Computed values

amorphous WO₃ surface bearing 4.1 OH groups per square nanometer, a model of the native oxide on W metal, reaction C3H9Si* + H2 → C3H10Si + H* at a full inhibitor layer of (dimethylamino)trimethylsilane (bound by SiMe3(NMe2) + H* → SiC3H9* + C2H7N; 2.7 per nm²), 1.46 nm² cell, gas at 10 Pa | transition-state theory on rev-vdW-DF2//r2SCAN+rVV10 (remark: r2SCAN+rVV10 missed its lab check on layers' densities and losses; a higher saddle may lie on the way; one patch of a glass that a learned potential made) | activation energy of the reaction from the adsorbed state, from the local Arrhenius slope at 250 °C: 2.24 eV | log10 k_fwd (k_fwd in s⁻¹, adsorbed reactant) at 250 °C: -10.5 | log10 of the rate constant of the reverse reaction in s⁻¹ at 250 °C: 2.4 | log10 of the reaction probability per surface collision at 250 °C: -23.5
amorphous SiO₂ surface bearing 4.1 OH groups per nm², reaction [C11H19O2]* + RuO4 → [C11H19O2]O2RuO2* at a full inhibitor layer of 2,2,6,6-tetramethyl-3,5-heptanedione (enol) (bound by Hthd + OH* → C11H19O2* + H2O; 1.4 per nm²), 1.45 nm² cell, gas at 10 Pa | transition-state theory on optB88-vdW//r2SCAN+rVV10 (remark: not checked against measurements; one patch of a glass that a learned potential made; the reference layer relaxed to a lower form; the slab has a lower form; with estimated vibrations) | activation energy of the reaction from the adsorbed state, from the local Arrhenius slope at 250 °C: 0.55 eV | log10 k_fwd (k_fwd in s⁻¹, adsorbed reactant) at 250 °C: 6.4 | log10 of the rate constant of the reverse reaction in s⁻¹ at 250 °C: 2.4 | log10 of the forward turnover frequency in s⁻¹ at 250 °C, neglecting the reverse reaction: -0.7
a-Si₃N₄ with 4.3 NH₂/nm² and 4.3 NH/nm², reaction N-H* + Ru(EtCp)2 → N-Ru(EtCp)* + EtCpH (Ru(EtCp)2 = bis(ethylcyclopentadienyl)ruthenium) at a full inhibitor layer of trichloro(propyl)silane (bound by Si(nPr)Cl3 + H* → SiC3H7Cl2* + HCl; 2.6 per nm²), less one molecule per cell,, 1.16 nm² cell, gas at 10 Pa | transition-state theory on ωB97M-V//r2SCAN+rVV10 (remark: not checked against measurements; its edge-sharing tetrahedra may be unusually reactive; one patch of a glass that a learned potential made; the slab has a lower form; with estimated vibrations) | activation energy of the reaction from the adsorbed state, from the local Arrhenius slope at 250 °C: 3.80 eV | log10 k_fwd (k_fwd in s⁻¹, adsorbed reactant) at 250 °C: -23.7 | log10 of the rate constant of the reverse reaction in s⁻¹ at 250 °C: 5.2 | log10 of the reaction probability per surface collision at 250 °C: -34.5
amorphous MoO₃ with an OH density of 4.1 nm⁻², as a model of native Mo oxide, reaction O-H* + Ru(tmm)(CO)3 → O-Ru(CO)3(tmm·H)* (Ru(tmm)(CO)3 = tricarbonyl(trimethylenemethane)ruthenium) at a full inhibitor layer of 3-hexyne (bound by hexyne + H* → C6H11*; 2.7 per nm²), less one molecule per cell,, 1.46 nm² cell, gas at 10 Pa | transition-state theory on optB88-vdW//r2SCAN+rVV10 (remark: not checked against measurements; a surface atom is drawn up, over an unknown barrier; an unconfirmed saddle; one patch of a glass that a learned potential made; with estimated vibrations) | activation energy of the reaction from the adsorbed state, from the local Arrhenius slope at 250 °C: 1.66 eV | log10 k_fwd (k_fwd in s⁻¹, adsorbed reactant) at 250 °C: -3.3 | log10 of the rate constant of the reverse reaction in s⁻¹ at 250 °C: 1.3 | log10 of the forward turnover frequency in s⁻¹ at 250 °C, neglecting the reverse reaction: -7.6
bare C54-TiSi2(001), reaction Hf(NMe2)4 → C8H23HfN4* + H* (by C-H scission; Hf(NMe2)4 = tetrakis(dimethylamido)hafnium) at a full inhibitor layer of acetylacetone (enol) (bound by Hacac → C5H7O2* + H*; 2.6 per nm²), 1.57 nm² cell, gas at 10 Pa | transition-state theory on rev-vdW-DF2//r2SCAN+rVV10 (remark: not checked against measurements; the slab has a lower form; with estimated vibrations) | activation energy of the reaction from the adsorbed state, from the local Arrhenius slope at 250 °C: 1.76 eV | log10 k_fwd (k_fwd in s⁻¹, adsorbed reactant) at 250 °C: -8.8 | log10 of the reaction probability per surface collision at 250 °C: -23.2
Cl-covered Si₀.₅Ge₀.₅(100)-(2×1) in which both atoms of every dimer carry one Cl each, reaction Cl* + GeH4 → H* + GeH3Cl, 1.22 nm² cell, gas at 10 Pa | transition-state theory on optB88-vdW//r2SCAN+rVV10 (remark: r2SCAN+rVV10 missed its lab check on sticking probabilities; one random arrangement of the alloy) | activation energy of the reaction from the adsorbed state, from the local Arrhenius slope at 250 °C: 1.24 eV | log10 k_fwd (k_fwd in s⁻¹, adsorbed reactant) at 250 °C: -1.0 | log10 of the rate constant of the reverse reaction in s⁻¹ at 250 °C: 3.0 | log10 of the reaction probability per surface collision at 250 °C: -13.5
bare TiN(100), reaction RuO4 → RuO4* (between the inhibitors) at a full inhibitor layer of acetylacetone (enol) (bound by Hacac → C5H7O2* + ½ H2; 3.4 per nm²), 1.78 nm² cell, gas at 10 Pa | transition-state theory on rev-vdW-DF2//r2SCAN+rVV10 (remark: not checked against measurements; each molecule is taken to wait as the bound ion; from a constrained structure, not a true saddle; its electronic state is in doubt; the adsorbed precursor is ionized, so this holds only at about one per cell; the top may be a constrained point on the way into the layer; with estimated vibrations) | activation energy of the reaction from the adsorbed state, from the local Arrhenius slope at 250 °C: 1.14 eV | log10 k_fwd (k_fwd in s⁻¹, adsorbed reactant) at 250 °C: 1.1
bare Pt(111), reaction RuO4 → RuO3* + O*, 1.07 nm² cell, gas at 10 Pa | transition-state theory on rev-vdW-DF2//r2SCAN+rVV10 (remark: this method missed its lab check on sticking probabilities; a structure isn't fully relaxed; its electronic state is in doubt) | activation energy of the reaction from the adsorbed state, from the local Arrhenius slope at 250 °C: 0.63 eV | log10 k_fwd (k_fwd in s⁻¹, adsorbed reactant) at 250 °C: 6.3 | log10 of the rate constant of the reverse reaction in s⁻¹ at 250 °C: 8.0 | log10 of the forward turnover frequency in s⁻¹ at 250 °C, neglecting the reverse reaction: 4.2
W (110), bare, reaction C4H9* + H2 → C4H10 + H* at a full inhibitor layer of butanethiol (bound by BuSH → C4H9* + S* + ½ H2; 2.7 per nm²), 1.48 nm² cell, gas at 10 Pa | transition-state theory on r2SCAN+rVV10 (remark: this method missed its lab check on layers' densities and losses; a higher saddle may lie on the way) | activation energy of the reaction from the adsorbed state, from the local Arrhenius slope at 250 °C: 0.08 eV | log10 of the pre-exponential factor for the reaction from the adsorbed state in s⁻¹ at 250 °C: 10.1 | log10 k_fwd (k_fwd in s⁻¹, adsorbed reactant) at 250 °C: 9.3 | log10 of the rate constant of the reverse reaction in s⁻¹ at 250 °C: 4.2 | log10 of the reaction probability per surface collision at 250 °C: -2.9
bare Ru(0001), reaction Ru(EtCp)2 → C14H17Ru* + H* (by C-H scission; Ru(EtCp)2 = bis(ethylcyclopentadienyl)ruthenium) at a full inhibitor layer of trimethoxy(propyl)silane (bound by Si(nPr)(OMe)3 → SiC6H15O3* + ½ H2; 1.9 per nm²), less one molecule per cell,, 1.57 nm² cell, gas at 10 Pa | transition-state theory on optB88-vdW//r2SCAN+rVV10 (remark: not checked against measurements; with estimated vibrations) | activation energy of the reaction from the adsorbed state, from the local Arrhenius slope at 250 °C: 0.06 eV | log10 k_fwd (k_fwd in s⁻¹, adsorbed reactant) at 250 °C: 12.5 | log10 of the rate constant of the reverse reaction in s⁻¹ at 250 °C: 7.0 | log10 of the reaction probability per surface collision at 250 °C: 0.0
amorphous HfO₂ surface bearing 6.7 OH groups per nm², reaction [C6H13S]* + HfCp(NMe2)3 → NMe2* + [C6H13S]Hf(C5H5)(NMe2)2 (HfCp(NMe2)3 = (cyclopentadienyl)tris(dimethylamido)hafnium) at a full inhibitor layer of hexanethiol (bound by HexSH + OH* → C6H13S* + H2O; 4.2 per nm²), less one molecule per cell,, 1.19 nm² cell, gas at 10 Pa | transition-state theory on HSE06-D3(BJ)//r2SCAN+rVV10 (remark: not checked against measurements; from a constrained structure, not a true saddle; one patch of a glass that a learned potential made; with estimated vibrations) | activation energy of the reaction from the adsorbed state, from the local Arrhenius slope at 250 °C: 1.69 eV | log10 k_fwd (k_fwd in s⁻¹, adsorbed reactant) at 250 °C: -8.2 | log10 of the rate constant of the reverse reaction in s⁻¹ at 250 °C: -3.5 | log10 of the reaction probability per surface collision at 250 °C: -19.4
Si(100)-2×1:H, with a single H on every dimer atom, reaction pyridine → C5H5N* (in which the surface's Si-Si bond parts), 1.18 nm² cell, gas at 10 Pa | transition-state theory on optB88-vdW//r2SCAN+rVV10 (remark: r2SCAN+rVV10 missed its lab check on sticking probabilities) | activation energy of the reaction from the adsorbed state, from the local Arrhenius slope at 250 °C: 0.82 eV | log10 k_fwd (k_fwd in s⁻¹, adsorbed reactant) at 250 °C: 3.7 | log10 of the rate constant of the reverse reaction in s⁻¹ at 250 °C: 6.9 | log10 of the forward turnover frequency in s⁻¹ at 250 °C, neglecting the reverse reaction: -5.2
hydroxylated monoclinic ZrO2(-111), with 4.5 bridging OH per nm², reaction O-H* + Ru(EtCp)2 → O-Ru(EtCp)* + EtCpH (Ru(EtCp)2 = bis(ethylcyclopentadienyl)ruthenium) at a full inhibitor layer of (dimethylamino)trimethylsilane (bound by SiMe3(NMe2) + H* → SiC3H9* + C2H7N; 3.0 per nm²), less one molecule per cell,, 1.33 nm² cell, gas at 10 Pa | transition-state theory on rev-vdW-DF2//r2SCAN+rVV10 (remark: not checked against measurements; with estimated vibrations) | activation energy of the reaction from the adsorbed state, from the local Arrhenius slope at 250 °C: 2.98 eV | log10 k_fwd (k_fwd in s⁻¹, adsorbed reactant) at 250 °C: -16.2 | log10 of the rate constant of the reverse reaction in s⁻¹ at 250 °C: 7.0 | log10 of the reaction probability per surface collision at 250 °C: -27.8
Cu (111), bare, reaction Hthd → thd* + H* (by O-H scission; Hthd = 2,2,6,6-tetramethyl-3,5-heptanedione (enol)), 1.48 nm² cell, gas at 10 Pa | transition-state theory on optB88-vdW//r2SCAN+rVV10 (remark: r2SCAN+rVV10 missed its lab check on sticking probabilities) | activation energy of the reaction from the adsorbed state, from the local Arrhenius slope at 250 °C: 1.01 eV | log10 k_fwd (k_fwd in s⁻¹, adsorbed reactant) at 250 °C: 3.4 | log10 of the rate constant of the reverse reaction in s⁻¹ at 250 °C: 4.5 | log10 of the reaction probability per surface collision at 250 °C: -5.3
amorphous Ta₂O₅ surface bearing 4.7 OH groups per nm², reaction Ru(chd)(CO)3 → Ru(chd)(CO)2* + CO (Ru(chd)(CO)3 = tricarbonyl(1,3-cyclohexadiene)ruthenium), 1.27 nm² cell, gas at 10 Pa | transition-state theory on ωB97M-V//r2SCAN+rVV10 (remark: r2SCAN+rVV10 missed its lab check on sticking probabilities; a lower path may exist; one patch of a glass that a learned potential made; the slab has a lower form) | activation energy of the reaction from the adsorbed state, from the local Arrhenius slope at 250 °C: 1.60 eV | log10 k_fwd (k_fwd in s⁻¹, adsorbed reactant) at 250 °C: -2.3 | log10 of the rate constant of the reverse reaction in s⁻¹ at 250 °C: 8.2 | log10 of the reaction probability per surface collision at 250 °C: -10.6
amorphous Al₂O₃ surface bearing 7.2 OH groups per nm², reaction O-H* + MoO2Cl2 → O-MoO2Cl* + HCl at a full inhibitor layer of methanesulfonic acid (bound by MeSO3H + OH* → CH3SO3* + H2O; 3.6 per nm²), less one molecule per cell,, 1.11 nm² cell, gas at 10 Pa | transition-state theory on optB88-vdW//r2SCAN+rVV10 (remark: not checked against measurements; one patch of a glass that a learned potential made; the slab has a lower form; with estimated vibrations) | activation energy of the reaction from the adsorbed state, from the local Arrhenius slope at 400 °C: 1.27 eV | log10 k_fwd (k_fwd in s⁻¹, adsorbed reactant) at 400 °C: 3.7 | log10 of the reaction probability per surface collision at 400 °C: -4.3
wurtzite CoO(0001) with 5.7 bridging OH per nm² (a model of native cobalt oxide), reaction [C4H9S]* + Hf(NMe2)4 → NMe2* + [C4H9S]Hf(NMe2)3 (Hf(NMe2)4 = tetrakis(dimethylamido)hafnium) at a full inhibitor layer of butanethiol (bound by BuSH + OH* → C4H9S* + H2O; 5.7 per nm²), 1.40 nm² cell, gas at 10 Pa | transition-state theory on HSE06-D3(BJ)//r2SCAN+rVV10 (remark: not checked against measurements; from a constrained structure, not a true saddle; with estimated vibrations) | activation energy of the reaction from the adsorbed state, from the local Arrhenius slope at 250 °C: 7.86 eV | log10 k_fwd (k_fwd in s⁻¹, adsorbed reactant) at 250 °C: -65.8 | log10 of the reaction probability per surface collision at 250 °C: -80.9
Mo (110), bare, reaction Ru(tmm)(CO)3 → C7H5O3Ru* + H* (by C-H scission; Ru(tmm)(CO)3 = tricarbonyl(trimethylenemethane)ruthenium) at a full inhibitor layer of butanethiol (bound by BuSH → C4H9S* + ½ H2; 5.9 per nm²), less one molecule per cell,, 1.54 nm² cell, gas at 10 Pa | transition-state theory on optB88-vdW//r2SCAN+rVV10 (remark: not checked against measurements; an unconfirmed saddle; with estimated vibrations) | activation energy of the reaction from the adsorbed state, from the local Arrhenius slope at 250 °C: 0.87 eV | log10 k_fwd (k_fwd in s⁻¹, adsorbed reactant) at 250 °C: 2.3 | log10 of the rate constant of the reverse reaction in s⁻¹ at 250 °C: 6.4 | log10 of the reaction probability per surface collision at 250 °C: -11.0
amorphous TiO₂ surface bearing 4.1 OH groups per nm², reaction O-H* + HfCl4 → O-HfCl3* + HCl at a full inhibitor layer of trimethoxy(propyl)silane (bound by Si(nPr)(OMe)3 + H* → SiC5H13O2* + CH4O; 2.0 per nm²), less one molecule per cell,, 1.46 nm² cell, gas at 10 Pa | transition-state theory on optB88-vdW//r2SCAN+rVV10 (remark: not checked against measurements; an unconfirmed saddle; one patch of a glass that a learned potential made; with estimated vibrations) | activation energy of the reaction from the adsorbed state, from the local Arrhenius slope at 250 °C: 0.61 eV | log10 k_fwd (k_fwd in s⁻¹, adsorbed reactant) at 250 °C: 7.3 | log10 of the rate constant of the reverse reaction in s⁻¹ at 250 °C: 12.2 | log10 of the reaction probability per surface collision at 250 °C: 0.0